First-principles data

At the ωB97X-D3(BJ) level, gaseous BH2(tBu) (name: (tert-butyl)borane) shows a Hirshfeld partial charge on boron of 0.16 e, a Hirshfeld charge per terminal H on the central B atom of -0.07 e and a Hirshfeld (stockholder) charge of the tertiary butyl group of -0.02 e.
According to r2SCAN+rVV10, one CH4 molecule in OSG (SiCOH) with two methyl groups per three Si atoms (modeled as Si27C18O45H54) (deepest energy well in a single cell, centered 2.58 Å from the closest atom of the undisturbed matrix, with a closest H–H contact of 2.34 Å) (remark: not checked against measurements; the glass is a bond-switching model) has a ΔE_sol (free gas → dissolved state, negative if exothermic) of -0.22 eV and a solution-energy zero-point correction ΔE_ZPE of 0.06 eV.
At the DFT (PBEsol) level, w-AlN:Dy with Dy at 8.33% of cation sites (fully relaxed, single Al44Dy4N48 SQS, single domain) (remark: not checked against measurements) shows a piezoelectric stress coefficient e33 of 1.75 C/m2, a piezoelectric stress coefficient e31 of -0.68 C/m2, a piezoelectric stress coefficient e15 of -0.35 C/m2 and a thin-film piezoelectric stress constant e31,f (clamped) of -1.34 C/m2.
At the HSE06 hybrid DFT level, interstitial F next to interstitial F in InGaZnO4 [P2/m] (Ga and Zn ordered in rows, charge -1, spin 1/2, about Cs symmetry, nucleus: O with 1 Ga at 1.97 Å and 3 In at 2.15 to 2.24 Å, 2.48 Å from the atom with the most spin, mean of 2 alike) (remark: this charge is never the stable one) shows an isotropic part of the ¹⁷O hyperfine tensor of -9.59 MHz, an axial component of the ¹⁷O hyperfine tensor, (A∥ − A_iso)/2 of -7.47 MHz, an eQV_zz/h at the ¹⁷O nucleus of -1.20 MHz, a nuclear quadrupole coupling asymmetry η of 0.48, an atomic spin population (Voronoi partitioning) of 0.039 electrons and a s-projected spin magnetization within the atom's PAW sphere of 0.002 electrons.
At the r2SCAN+rVV10 level, W_2/4H-SiC(0001) with each topmost Si atom capped by one H (putative global minimum, including any reaction with the surface) (remark: it reacts with the surface, and a lower structure may well be missing) shows a minimum W–W distance within the cluster of 2.47 Å, a min. distance to a surface hydrogen atom of 1.70 Å, a cluster charge by Bader (QTAIM) partitioning of 1.64 e, a total Hirshfeld spin moment of the cluster of 0.0 Bohr magnetons and an E_adh, frozen free-cluster reference (positive = bound) of 5.62 eV.
At the r2SCAN meta-GGA level, an O atom (bonded to 1 Ga and 2 Zn; 2.76 Å from the defect) at interstitial H (charge -1; as H on metal; nearest metals Zn at 1.7 Å, Zn at 1.7 Å, Zn at 2.8 Å, Ga at 2.8 Å and Zn at 3.1 Å) in amorphous gallium zinc oxide with an atomic Ga:Zn ratio of 1:2 (remark: not checked against measurements; a learned potential made the glass; usually not the lowest form at this charge; without the cell's charged background, about 0.2 eV higher per unit of positive charge; with the core hole its sign may differ) shows an initial-state ΔBE(O 1s) vs. the O mean in the defect-free film of -0.55 eV and an initial-state ΔBE(O 1s) vs. the same atom without the defect of -0.38 eV.
According to rev-vdW-DF2, CFO* → CO* + F* on Co(0001) (remark: not checked against measurements) has a ΔE_rxn (species adsorbed separately) of -1.33 eV.
At the HSE06 on r2SCAN geometries level, an O atom (bonded to 3 Ga; 3.00 Å from the defect) at interstitial H (charge +1; as a hydroxyl; nearest metals Ga at 2.4 Å, Zn at 2.5 Å, Ga at 2.7 Å, Ga at 2.8 Å and Zn at 2.8 Å) in amorphous gallium zinc oxide with an atomic Ga:Zn ratio of 2:1 (remark: such values missed their lab check; a learned potential made the glass) shows a ¹⁷O quadrupolar coupling constant C_Q of 5.85 MHz.
At the ωB97M-V//r2SCAN+rVV10 level, ZrCl4 on the clean bixbyite In2O3(111) surface (non-dissociative adsorption, θ = 0.56 nm⁻²) (remark: not checked against measurements; partly dissociated, with a bond stretched by over 18%; at best metastable, as a reacted form is lower in r2SCAN+rVV10) shows an adsorption energy (negative if bound) of -3.03 eV.
According to HSE06 hybrid DFT, a vacancy of N next to interstitial H in h-BN [P63/mmc] (at the measured lattice, charge -1, C1 but nearly Cs symmetry) has a hydrogen–boron bond distance in the defect center of 1.170 Å.
At the transition-state theory on rev-vdW-DF2//r2SCAN+rVV10 level, HfCl4 adsorbed on a full inhibitor layer of aniline (bound by aniline → C6H6N* + ½ H2; 3.9 per nm²), less one molecule per cell, on clean Cu(100) (1.01 nm² periodic slab model) (remark: not checked against measurements; the inhibitors move aside, over an unknown barrier; with estimated vibrations) shows an Arrhenius activation energy for molecular desorption (250 °C) of 1.46 eV, a log10 of the molecular desorption rate constant in s⁻¹ at 150 °C of -0.7, a log10 of the molecular desorption rate constant in s⁻¹ at 250 °C of 2.6 and a log10 of the molecular desorption rate constant in s⁻¹ at 350 °C of 4.9.
According to one-shot HSE06 on r2SCAN+rVV10 orbitals and geometries, a free-standing (-101) film of 8 cation layers cut from monoclinic (P21/c) Hf0.5Zr0.5O2 (Hf and Zr in alternate planes, with 1 × (O replaced by 2 Cl) on each face per 35 Å² cell) (remark: this method missed its lab check; the k-mesh can miss a band edge) has an E_vac − E_VBM(bulk) averaged over both surfaces of 9.73 eV.